Simulation summary

Hg2Sn4Se3Te3 (space group #6) | PBE0-1/3 | 50th-percentile optical transition energy 3.561 eV
K2SCl4Br2 (space group #87), (101) slab, d_slab = 5.7 Å | HSE | ionization energy 6.91 eV
CrZnSF5 (space group P1), Ga substituting for Zn (4-fold site), 1 in 4 | r²SCAN (remark: doubtful: the run may have ended in a false, metastable or unconverged electronic or spin state) | total spin magnetic moment of the cell 13 μ_B
NiKCs2F6 (space group #225), (110) slab, d_slab = 12.5 Å | HSE | maximum atom-resolved spin moment 0.868 μ_B